DFT results

| compound | symmetry | case | method | density of states within about 0.2 eV of the Fermi energy [states/eV per atom] |
|---|---|---|---|---|
| ScTa$_2$Ru(010) slab | #71 | d$_{slab}$ = 9.0 Å | DFT-LDA | 0.894 |
| Ag8Zn2Ga | C2/m | (110) surface, 7.8 Å film | HSEsol | 0.242 |